HSE06 hybrid DFT predicts that Pb substituting for Cu in AgCuInGaSe4 in I-4 (1 in 4) has a computed widest band gap in the vicinity of the Fermi level of 0.829 eV and a computed E_LUMO − E_HOMO of 0.000 eV.

r2SCAN+rVV10+SOC gives Bi substituting for Nb in NbReS4 in P-1 (1 in 6) a near-Fermi-level density of states (DOS, window half-width ≈ 0.4 eV) of 0.268 states/eV per atom.

r2SCAN meta-GGA predicts that a neutral antimony monovacancy in La5Sb3Br in P63/mcm (cell size N_atoms = 36) has a near-Fermi-level density of states (DOS, window half-width ≈ 0.4 eV) of 0.814 states/eV per atom.

r2SCAN+SOC gives nitrogen on the boron site in AlB2-type vanadium diboride (site fraction 1/16) (remark: doubtful: it includes the strain energy of another functional's geometry) a substitutional energy of 3.63 eV.

r2SCAN meta-GGA gives a neutral Mg vacancy in SrMg2Ag9 in R-3m (48-atom cell, from the pure elements) an E_f of 1.31 eV.

r2SCAN meta-GGA gives the (100) surface plane of YHOSe in P21/m (10.3 Å thick layer) a computed energy band gap of 2.69 eV.

In experiments on AgGaTe2 (I-42d), the formation enthalpy is -119.6 kJ/mol (298 K, EMF). PET-OMat-S (machine-learned potential) predicts that silver gallium ditelluride in P21/c has a heat of formation of -0.24 eV per atom.

HSE06 hybrid DFT predicts that a neutral platinum monovacancy (next to 4 Si, 3 Ti and 1 Zr) in ordered Zr0.5Ti0.5PtSi in R3m (supercell size: 24 atoms, reference: pure elements) (remark: doubtful: it includes the strain energy of another functional's geometry) has an E_f of 4.22 eV.

r2SCAN+rVV10 predicts that the (10-10) surface plane of AlTaTi in P63/mmc (7.9 Å thick layer) has a vacuum work function of 4.02 eV.

MS0 gives SrMg4Y3 in P4/mmm a near-Fermi-level density of states (DOS, window half-width ≈ 0.4 eV) of 0.909 states/eV per atom.

GGA-PBEsol predicts that a neutral Ti vacancy (site 2 of 4) in Ti9ZnIn2 in P4/mmm (24-atom cell) has a near-Fermi-level density of states (DOS, window half-width ≈ 0.4 eV) of 1.279 states/eV per atom.

MS1 predicts that indium on the magnesium site (site 2 of 4) in ordered Mg0.875Zn0.125O in R-3m (dopant: In, 4.76%) (remark: doubtful) has a net magnetic moment of the simulation cell (spin only) of 0.360 μB and a largest on-site spin moment of 0.137 μB.

r2SCAN meta-GGA predicts that the (001) surface plane of Al2PdPt8 in C2/m (5.9 Å thick layer) has a mean distance to the closest neighbouring atom of 2.592 Å, a slab thickness between the outermost nuclei of 5.186 Å and a shortest nearest-neighbor distance of 2.520 Å.

GGA-PBEsol gives arsenic on the nitrogen site (site 1 of 2) in CoSb2-type iridium dinitride (site fraction 1/32) (remark: doubtful: the cell isn't fully relaxed) a substitutional energy of 2.36 eV.

revTPSS gives selenium on the tellurium site (3-fold site) in Rh5Te8 in P-3m1 (site fraction 1/16) a near-Fermi-level density of states (DOS, window half-width ≈ 0.4 eV) of 0.549 states/eV per atom.

HSE06 hybrid DFT gives the (10-10) surface plane of Cr4Mo2V3 in P-3m1 (3.6 Å thick layer) a computed energy band gap of 0.00 eV.